Simulation summary

r²SCAN predicts that near-interface P_Si–H complex in SiO2/Si(001) model 3 (7.7 Å into the Si from interface 1) (remark: one site in one model; one charge is only metastable; the passivant doesn't stay bonded at the defect; the same calculation in HSE06 missed its lab check) has a transition level above valence band of Si (+1/0) of -0.01 eV.
HISS gives interstitial O in the HfO2/Si(001) interface region (7.1 Å into the amorphous HfO2 from interface 2, the lower (001) face of Si against HfO2, bonded to 2 Hf + 1 O at charge 0, bonded to 3 Hf at charge -2) (remark: one site in one model; one charge is only metastable; includes a wider rearrangement of the stack; not converged with the cell's size; its depth differs with its charge; the same calculation in HSE06 missed its lab check) a transition level above valence band of Si (0/-2) of -1.04 eV.
HSE06 gives interstitial H near the interface of HfO2/SiO2 on Si(110) (3.4 Å into the Si from interface 1, the upper (110) face of Si against SiO2, bonded to 2 Si at charge +1, bonded to 1 Si at charge -1) (remark: one site in one model; a metastable level; its depth differs with its charge; this method missed its lab check) a transition level above valence band of Si (0/-1) of 0.82 eV, a transition level below conduction band of Si (0/-1) of 0.31 eV, a transition level above valence band of amorphous SiO2 (0/-1) of 4.37 eV, a transition level below conduction band of amorphous SiO2 (0/-1) of 3.11 eV, a transition level above valence band of amorphous HfO2 (0/-1) of 3.68 eV and a transition level below conduction band of amorphous HfO2 (0/-1) of 1.87 eV.
HSE06 gives a Si vacancy near the interface of Hf0.5Zr0.5O2/SiO2 on Si(001) (1.7 Å into the Si from interface 1, the upper (001) face of Si against SiO2, at a site bonded to 4 Si) (remark: one site in one model; one charge is only metastable; a nearby site is lower; a lower state of another sort isn't counted; includes a wider rearrangement of the stack; not converged with the cell's size; this method missed its lab check) a transition level above valence band of Si (-1/-2) of 1.14 eV, a transition level below conduction band of Si (-1/-2) of -0.02 eV, a transition level above valence band of amorphous SiO2 (-1/-2) of 5.11 eV, a transition level below conduction band of amorphous SiO2 (-1/-2) of 2.36 eV, a transition level above valence band of amorphous Hf0.5Zr0.5O2 (-1/-2) of 4.25 eV and a transition level below conduction band of amorphous Hf0.5Zr0.5O2 (-1/-2) of 1.06 eV.